Simulation summary

crystal & space group & system & theory & remark & ΔE vs. Cmcm order [meV per atom] \\
\hline
tetragonal Ba$_{3}$ScAlO$_{6}$ & I4mm & - & hybrid DFT (HSE06) & - & 44.84 \\
orthorhombic LaCu$_{2}$AsP & Fmm2 & - & AM05 & doubtful: it includes the strain energy of another functional's geometry & -0.696 \\
tetragonal TaNbRu$_{3}$ & I4mm & - & PET-MAD-S 1.6 (machine-learned potential) & - & 0.443 \\
BaCaZnSe3 & P1 & P1 order with 61% unlike pairs & MACE-MPA-0 (machine-learned potential) & - & 44.29 \\
tetragonal Rh$_{3}$Cu$_{2}$Ag$_{2}$ & I4/mmm & - & r2SCAN+D3(BJ)-ATM & doubtful: it includes the strain energy of another functional's geometry & -19.16 \\
triclinic AgNCO & P-1 & - & sX-LDA & doubtful: it includes the strain energy of another functional's geometry & 34.10 \\
triclinic Zr$_{3}$GeP & P-1 & - & rev-vdW-DF2 & doubtful: it includes the strain energy of another functional's geometry & 106.2 \\